tetragonal MgScSe2I in I-4m2, at 3 GPa by r²SCAN → ΔV/V -6.107 %
tetragonal La2NiSiO6 in P4/mmm, at 6 GPa by GGA-PBEsol (remark: not the ground state) → ΔV/V -2.740 %
trigonal ordered Cd0.5Hg0.5Te in P3m1, at 4 GPa by LDA → ΔV/V -7.005 %
tetragonal GeSb2Se4 in I-4m2, at 2 GPa by LDA → ΔV/V -3.016 %
CaCu5-type LaCo5, at 6 GPa by GGA-PBEsol → ΔV/V -3.683 %
rhombohedral YInSc2O6 (yttrium indium scandium oxide) in R32, at 4 GPa by GGA-PBEsol → ΔV/V -2.449 %
tetragonal SrYGaO4 (strontium yttrium gallium oxide) in I4mm, at 4 GPa by GGA-PBE → ΔV/V -2.678 %
tetragonal TlReS4 (thallium rhenium sulfide) in I4_1/amd, at 3 GPa by GGA-PBE → ΔV/V -13.15 %
hexagonal ZrRuSi (zirconium ruthenium silicide) in P-62m, at 12 GPa by GGA-PBEsol → ΔV/V -5.070 %
α-quartz silicon(IV) oxide in P3_221, at 3 GPa by LDA → ΔV/V -6.901 %
hexagonal cobalt monoselenide in P6_3/mmc, at 2 GPa by GGA-PBEsol → ΔV/V -1.223 %
trigonal PbSi2C3 in P3m1, at 6 GPa by GGA-PBEsol → ΔV/V -3.271 %
trigonal GeSi3C3Sn in P3m1, at 6 GPa by r²SCAN → ΔV/V -3.897 %
rhombohedral ordered Ge0.5Si2.5N4 in R-3m, at 6 GPa by GGA-PBEsol → ΔV/V -1.911 %
trigonal Ba2OTe in P3m1, at 3 GPa by GGA-PBE → ΔV/V -10.30 %
trigonal Al3PAs2 in P3m1, at 4 GPa by GGA-PBEsol → ΔV/V -4.605 %
delta′-dititanium nitride in I4_1/amd, at 2.5 GPa by GGA-PBEsol → ΔV/V -1.284 %
V2CO in R-3m, at 1.5 GPa by GGA-PBEsol → ΔV/V -0.545 %
rhombohedral calcium subnitride in R-3m, at 4.5 GPa by GGA-PBE → ΔV/V -10.47 %
hexagonal TaVN2 (tantalum vanadium nitride) in P-6m2, at 3 GPa by r²SCAN → ΔV/V -0.851 %
rhombohedral ordered Mg0.5Cd0.5SnO3 in R3, at 16 GPa by GGA-PBE → ΔV/V -9.610 %
rhombohedral InB3N2As2 in R3m, at 8 GPa by GGA-PBEsol → ΔV/V -4.902 %
tetragonal Ca2ZnO2Cl2 in I4/mmm, at 10 GPa by GGA-PBEsol → ΔV/V -10.08 %
hexagonal Cu2NiSe3 (copper nickel selenide) in P-6m2, at 1.5 GPa by GGA-PBE → ΔV/V -2.042 %
TiBiFe2O6 in R3, at 1.5 GPa by GGA-PBEsol (remark: not the ground state) → ΔV/V -0.963 %
Ba2YCu3O8 in P4/mmm, at 8 GPa by r²SCAN → ΔV/V -4.811 %
trigonal PtSeTe in P3m1, at 2 GPa by PBE+D3(BJ) → ΔV/V -2.495 %
trigonal Mo2ReS6 (molybdenum rhenium sulfide) in P3m1, at 1.5 GPa by PBE+D3(BJ) → ΔV/V -2.830 %
η-Cu2In, at 7.5 GPa by r²SCAN → ΔV/V -5.475 %
rhombohedral Si2C3 in R3m, at 6 GPa by GGA-PBEsol → ΔV/V -2.953 %
GaAlN2 in R-3m, at 6 GPa by GGA-PBEsol → ΔV/V -2.281 %
tetragonal Sn2ZnO3 (tin zinc oxide) in P4/nmm, at 2 GPa by r2SCAN+D3(BJ) → ΔV/V -4.166 %